Calculations on Na2Mg5HfTa4Ru4 (P4mm) with r²SCAN yield a ρ of 7.79 g/cm³, an energy relative to competing phases of 30 meV atom⁻¹, an energy of cohesion of 4.91 eV atom⁻¹ and a density of states at the Fermi level of 0.39 per eV per atom.

With r²SCAN, we obtain for La4O5Te (I-4) a ρ of 6.34 g/cm³, an energy relative to competing phases of 80 meV atom⁻¹ and an energy of cohesion of 6.63 eV atom⁻¹.

Calculations on KTh2Sb3 (P-3m1) with r2SCAN+rVV10 yield a ρ of 6.68 g/cm³ and an energy of cohesion of 4.61 eV atom⁻¹.

With r2SCAN+rVV10, we obtain for Li2TlMgSbSe4 (P6_3mc) a ρ of 5.25 g/cm³ and an energy of cohesion of 3.27 eV atom⁻¹.

With r2SCAN+U, we obtain for Sr7CrTa4V4O24 (P-42m) a ρ of 6.68 g/cm³.

With r2SCAN+rVV10, we obtain for TlInTeSe4 (I-4) a ρ of 6.25 g/cm³, an energy relative to competing phases of 60 meV atom⁻¹ and an energy of cohesion of 2.94 eV atom⁻¹.

With r²SCAN, we obtain for ScTi3Sn7SbO16 (P2/m) a ρ of 5.31 g/cm³, an energy relative to competing phases of 46 meV atom⁻¹ and an energy of cohesion of 5.40 eV atom⁻¹.

With r2SCAN+rVV10, we obtain for CsIn2GaTh3Te3 (Immm) a ρ of 7.31 g/cm³, an energy relative to competing phases of 145 meV atom⁻¹, an energy of cohesion of 4.48 eV atom⁻¹ and a density of states at the Fermi level of 0.34 per eV per atom.

With r²SCAN, we obtain for W8MoCd (C2/m) a ρ of 17.15 g/cm³, an energy of cohesion of 6.99 eV atom⁻¹ and a density of states at the Fermi level of 0.388 per eV per atom.

Calculations on ThHfO4 (P2/c) with r²SCAN yield a ρ of 9.68 g/cm³ and an energy relative to competing phases of 48 meV atom⁻¹.

With r²SCAN, we obtain for Co4ZnB4 (Immm) a ρ of 7.50 g/cm³, an energy relative to competing phases of 62 meV atom⁻¹, an energy of cohesion of 5.21 eV atom⁻¹ and a density of states at the Fermi level of 0.30 per eV per atom.

With r2SCAN+rVV10, we obtain for RbNa2Al4Ti6N13 (P-3m1) a ρ of 4.14 g/cm³, an energy relative to competing phases of 54 meV atom⁻¹ and an energy of cohesion of 5.74 eV atom⁻¹.

With r²SCAN, we obtain for MgZr8Al2Pb3SnN4 (Pm) a ρ of 7.34 g/cm³, an energy of cohesion of 5.47 eV atom⁻¹ and a density of states at the Fermi level of 0.318 per eV per atom.

With r²SCAN, we obtain for Mn4FeGa3 (P4/mmm) a ρ of 7.45 g/cm³, an energy relative to competing phases of 28 meV atom⁻¹, an energy of cohesion of 3.43 eV atom⁻¹ and a density of states at the Fermi level of 0.45 per eV per atom.

Calculations on CrZr6Cl12 (R-3) with r2SCAN+rVV10 yield a ρ of 3.67 g/cm³, an energy relative to competing phases of 78 meV atom⁻¹ and an energy of cohesion of 4.77 eV atom⁻¹.

Calculations on Ti7MoN8 (Amm2) with r²SCAN yield a ρ of 5.90 g/cm³, an energy of cohesion of 6.53 eV atom⁻¹ and a density of states at the Fermi level of 0.432 per eV per atom.

With r2SCAN+rVV10, we obtain for Ba2W3S8 (P321) a ρ of 5.63 g/cm³, an energy relative to competing phases of 115 meV atom⁻¹ and an energy of cohesion of 5.45 eV atom⁻¹.

With r²SCAN, we obtain for LaRh3O6 (C2/m) a ρ of 6.75 g/cm³, an energy relative to competing phases of 19 meV atom⁻¹ and an energy of cohesion of 5.35 eV atom⁻¹.

Calculations on PdPtGaAl (P2_1) with r²SCAN yield a ρ of 11.33 g/cm³, an energy relative to competing phases of 17 meV atom⁻¹, an energy of cohesion of 4.92 eV atom⁻¹ and a density of states at the Fermi level of 0.21 per eV per atom.

With r2SCAN+rVV10, we obtain for NaCa3MgRu2Si2 (P4/nmm) a ρ of 3.16 g/cm³, an energy relative to competing phases of 34 meV atom⁻¹, an energy of cohesion of 4.08 eV atom⁻¹ and a density of states at the Fermi level of 0.55 per eV per atom.

Calculations on PrErS3 (P2_1/m) with r²SCAN yield a ρ of 5.80 g/cm³ and an energy relative to competing phases of -1 meV atom⁻¹.

Calculations on Li4CoFe3O8 (Pmma) with r2SCAN+U yield a ρ of 4.37 g/cm³ and an energy relative to competing phases of 62 meV atom⁻¹.

Calculations on Li3LaN2 (Ia-3) with r²SCAN yield a ρ of 3.93 g/cm³, an energy relative to competing phases of 1 meV atom⁻¹ and an energy of cohesion of 3.85 eV atom⁻¹.

With r2SCAN+rVV10, we obtain for Nb2MoO6(SO4)2 (R-3) a ρ of 3.88 g/cm³, an energy relative to competing phases of 24 meV atom⁻¹ and an energy of cohesion of 5.52 eV atom⁻¹.